Calculated properties

Compound	Symmetry	Method	Result
PbPdPaSe<sub>3</sub>	P2<sub>1</sub>/m	r2SCAN+rVV10	calculated least direct gap 0.43 eV; calculated band gap with spin-orbit coupling 0.21 eV
CeNiPaS4	P-1	HSE06	calculated least direct gap 0.46 eV
NaGeNbO5	P21/c	HSE06	calculated least direct gap 4.88 eV; calculated band gap with spin-orbit coupling 4.88 eV
TlCuCdS2	P2/c	HSE06	calculated least direct gap 2.58 eV; calculated band gap with spin-orbit coupling 1.91 eV; calculated least direct gap with spin-orbit coupling 2.47 eV